1. Y4O4Se3 (Amm2): r2SCAN + spin-orbit coupling valence-band spin-splitting energy 0.00 meV, magnitude of the conduction-band spin splitting 0.00 meV, coefficient α of the linear-in-k spin splitting in the conduction band 0.07 eV Å
2. Rb8O3Cl2 (C2/m): r2SCAN + spin-orbit coupling valence-band spin-splitting energy 0.00 meV, linear-in-k valence-band spin-splitting parameter 0.00 eV Å, magnitude of the conduction-band spin splitting 0.00 meV, coefficient α of the linear-in-k spin splitting in the conduction band 0.00 eV Å
3. C11H11N3 (C2): r2SCAN + spin-orbit coupling valence-band spin-splitting energy 0.00 meV, magnitude of the conduction-band spin splitting 0.00 meV
4. NaAlSn2F8 (P-1): r2SCAN + spin-orbit coupling valence-band spin-splitting energy 0.00 meV, linear-in-k valence-band spin-splitting parameter 0.00 eV Å, magnitude of the conduction-band spin splitting 0.00 meV, coefficient α of the linear-in-k spin splitting in the conduction band 0.00 eV Å
5. ZrSn(PO4)2 (C2/m): r2SCAN + spin-orbit coupling valence-band spin-splitting energy 0.00 meV, linear-in-k valence-band spin-splitting parameter 0.00 eV Å, magnitude of the conduction-band spin splitting 0.00 meV, coefficient α of the linear-in-k spin splitting in the conduction band 0.00 eV Å
6. Tl4AtBr3 (Cmmm): r2SCAN + spin-orbit coupling valence-band spin-splitting energy 0.00 meV, linear-in-k valence-band spin-splitting parameter 0.00 eV Å, magnitude of the conduction-band spin splitting 0.00 meV, coefficient α of the linear-in-k spin splitting in the conduction band 0.00 eV Å
7. Rb2HgSnSe4 (I-42m): r2SCAN + spin-orbit coupling valence-band spin-splitting energy 0.00 meV, linear-in-k valence-band spin-splitting parameter 0.05 eV Å, magnitude of the conduction-band spin splitting 0.00 meV
8. Cd3Zn2TeSe4 (Imm2): r2SCAN + spin-orbit coupling valence-band spin-splitting energy 4 meV, linear-in-k valence-band spin-splitting parameter 0.41 eV Å, magnitude of the conduction-band spin splitting 0.00 meV, coefficient α of the linear-in-k spin splitting in the conduction band 0.07 eV Å
9. RbGe2SiP3 (Pmc21): r2SCAN + spin-orbit coupling valence-band spin-splitting energy 0.00 meV, magnitude of the conduction-band spin splitting 0.00 meV
10. barium pyroborate (P-1): r2SCAN + spin-orbit coupling valence-band spin-splitting energy 0.00 meV, linear-in-k valence-band spin-splitting parameter 0.00 eV Å, magnitude of the conduction-band spin splitting 0.00 meV, coefficient α of the linear-in-k spin splitting in the conduction band 0.00 eV Å
11. Ge3O4 (Pbam): r2SCAN + spin-orbit coupling valence-band spin-splitting energy 0.00 meV, linear-in-k valence-band spin-splitting parameter 0.00 eV Å, magnitude of the conduction-band spin splitting 0.00 meV, coefficient α of the linear-in-k spin splitting in the conduction band 0.00 eV Å
12. Sr4CaS5 (I4/mmm): r2SCAN + spin-orbit coupling valence-band spin-splitting energy 0.00 meV, linear-in-k valence-band spin-splitting parameter 0.00 eV Å, magnitude of the conduction-band spin splitting 0.00 meV, coefficient α of the linear-in-k spin splitting in the conduction band 0.00 eV Å
13. C12H10Cl3NO3S (P2_1/m): r2SCAN + spin-orbit coupling valence-band spin-splitting energy 0.00 meV, linear-in-k valence-band spin-splitting parameter 0.00 eV Å, magnitude of the conduction-band spin splitting 0.00 meV, coefficient α of the linear-in-k spin splitting in the conduction band 0.00 eV Å
14. C10H18N8NiO2 (P-1): r2SCAN + spin-orbit coupling valence-band spin-splitting energy 0.00 meV, linear-in-k valence-band spin-splitting parameter 0.00 eV Å, magnitude of the conduction-band spin splitting 0.00 meV, coefficient α of the linear-in-k spin splitting in the conduction band 0.00 eV Å
15. Na2LiInBr4 (Cmcm): r2SCAN + spin-orbit coupling valence-band spin-splitting energy 0.00 meV, linear-in-k valence-band spin-splitting parameter 0.00 eV Å, magnitude of the conduction-band spin splitting 0.00 meV, coefficient α of the linear-in-k spin splitting in the conduction band 0.00 eV Å
16. C13H18N2O5 (P21): r2SCAN + spin-orbit coupling valence-band spin-splitting energy 0.00 meV, magnitude of the conduction-band spin splitting 0.00 meV
17. barium tartrate (P2_1/c): r2SCAN + spin-orbit coupling valence-band spin-splitting energy 0.00 meV, linear-in-k valence-band spin-splitting parameter 0.00 eV Å, magnitude of the conduction-band spin splitting 0.00 meV, coefficient α of the linear-in-k spin splitting in the conduction band 0.00 eV Å
18. Rb2PbGeCl6 (P1): r2SCAN + spin-orbit coupling valence-band spin-splitting energy 0.00 meV, linear-in-k valence-band spin-splitting parameter 0.26 eV Å, magnitude of the conduction-band spin splitting 14 meV, coefficient α of the linear-in-k spin splitting in the conduction band 0.37 eV Å
19. Sr2HTeF (I-4m2): r2SCAN + spin-orbit coupling valence-band spin-splitting energy 10 meV, magnitude of the conduction-band spin splitting 0.00 meV
20. γ-lead tetragermanate: r2SCAN + spin-orbit coupling valence-band spin-splitting energy 4 meV, magnitude of the conduction-band spin splitting 120 meV
21. Na2PdSeS (Cmc21): r2SCAN + spin-orbit coupling valence-band spin-splitting energy 6 meV, linear-in-k valence-band spin-splitting parameter 0.12 eV Å, magnitude of the conduction-band spin splitting 33 meV
22. Zr2Pd2InBi (I-42d): r2SCAN + spin-orbit coupling valence-band spin-splitting energy 0.00 meV, magnitude of the conduction-band spin splitting 17 meV, coefficient α of the linear-in-k spin splitting in the conduction band 0.41 eV Å
23. AcGaSe3 (C2/m): r2SCAN + spin-orbit coupling valence-band spin-splitting energy 0.00 meV, linear-in-k valence-band spin-splitting parameter 0.00 eV Å, magnitude of the conduction-band spin splitting 0.00 meV, coefficient α of the linear-in-k spin splitting in the conduction band 0.00 eV Å
24. SrAgO2 (C2/m): r2SCAN + spin-orbit coupling valence-band spin-splitting energy 0.00 meV, linear-in-k valence-band spin-splitting parameter 0.00 eV Å, magnitude of the conduction-band spin splitting 0.00 meV, coefficient α of the linear-in-k spin splitting in the conduction band 0.00 eV Å